DD-RSH-CAM run on rhombohedral BaTiO3 (#160), iron-on-titanium substitution (Fe_Ti) finished: d_NN(Fe–O) at q = +4 = 1.92 Å, off-center displacement of Fe (charge state +4) = 0.36 Å, d_NN(Fe–O) at q = +1 = 1.95 Å, off-center displacement of Fe (charge state +1) = 0.33 Å, d_NN(Fe–O) at q = -1 = 2.02 Å, off-center displacement of Fe (charge state -1) = 0.10 Å
HSE06 hybrid DFT run on Pb2ZrTiO6 (#160), iron at an interstitial site (Fe_i) (remark: this charge state isn't settled) finished: d_NN(Fe–O) at q = +6 = 1.79 Å